Calculated properties

HSE06 with spin-orbit coupling run on Cs2PdI6 (I4/mmm) finished: difference between the direct and fundamental band gaps (HSE06+SOC) = 0.39 eV, decrease in the HSE06 bandgap on including SOC = 0.19 eV
HSE06 with spin-orbit coupling run on rhombohedral As2 Sr1 Th1 (R-3m, No. 166) finished: difference between the direct and fundamental band gaps (HSE06+SOC) = 0.40 eV, decrease in the HSE06 bandgap on including SOC = 0.14 eV
HSE06 with spin-orbit coupling run on triclinic I1 Mo1 Te4 (P-1, No. 2) finished: difference between the direct and fundamental band gaps (HSE06+SOC) = 0.19 eV, decrease in the HSE06 bandgap on including SOC = 0.05 eV
HSE06 with spin-orbit coupling run on trigonal Ca1 Cl5 Ge3 H1 (P3m1, No. 156) finished: difference between the direct and fundamental band gaps (HSE06+SOC) = 0.00 eV, decrease in the HSE06 bandgap on including SOC = 0.10 eV
HSE06 with spin-orbit coupling run on CdSn5Te6 (R3m) finished: difference between the direct and fundamental band gaps (HSE06+SOC) = 0.00 eV, decrease in the HSE06 bandgap on including SOC = 0.17 eV
HSE06 with spin-orbit coupling run on cubic Po1 Sr1 (Fm-3m, No. 225) finished: difference between the direct and fundamental band gaps (HSE06+SOC) = 0.21 eV, decrease in the HSE06 bandgap on including SOC = 0.84 eV
HSE06 with spin-orbit coupling run on MgMoAs2 (P63/mmc) finished: difference between the direct and fundamental band gaps (HSE06+SOC) = 0.80 eV, decrease in the HSE06 bandgap on including SOC = 0.01 eV
HSE06 with spin-orbit coupling run on monoclinic ordered ZrNI0.5Cl0.5 (C2/m, No. 12) finished: difference between the direct and fundamental band gaps (HSE06+SOC) = 0.82 eV, decrease in the HSE06 bandgap on including SOC = 0.10 eV
HSE06 with spin-orbit coupling run on α-GeSe (Pnma) finished: difference between the direct and fundamental band gaps (HSE06+SOC) = 0.35 eV, decrease in the HSE06 bandgap on including SOC = 0.03 eV